Simulation summary

Q: What does r²SCAN give for Ti<sub>13</sub>Ge<sub>3</sub> [Pmm2, orthorhombic]?
A: The Ti 3d partial density of states at the Fermi level per eV per Ti atom is 0.86, the Ge 4s partial density of states at the Fermi level per eV per Ge atom is 0.013 and the Ge 4p partial density of states at the Fermi level per eV per Ge atom is 0.14.

Q: What does r²SCAN give for TiPt<sub>2</sub>Cu [I4/mmm, tetragonal]?
A: The Ti 3d partial density of states at the Fermi level per eV per Ti atom is 0.88, the Pt 5d partial density of states at the Fermi level per eV per Pt atom is 0.18 and the Cu 3d partial density of states at the Fermi level per eV per Cu atom is 0.11.